Computed values

compound; system; theory; remark; P 2p core-level shift relative to the perfect crystal [eV]
GaP; complex formed by an interstitial H atom and a Mg substitutional on Ga (H_i–Mg_Ga), charge 0, atom: P with 3 Ga at 2.32 to 2.34 Å and 1 Mg at 2.39 Å, 2.4 Å from the defect; PBEsol ΔSCF on r2SCAN geometries; "such values missed their lab check, which had only other elements; one k-point can split like atoms by about 0.3 eV"; -0.45